First-principles data

[rev-vdW-DF2] Ta(NH2)Cp(CO)2 adsorbed on N-terminated ε-TaN(10-11): smallest bond length between Ta of the adsorbate and N of the surface = 2.07 Å, shortest Ta-Ta bond length at the adsorbate/surface interface = 3.04 Å, smallest bond length between C of the adsorbate and Ta of the surface = 2.08 Å, smallest bond length between O of the adsorbate and Ta of the surface = 2.14 Å, smallest bond length between N of the adsorbate and Ta of the surface = 2.29 Å, maximum Ta–C bond distance in the adsorbate = 2.79 Å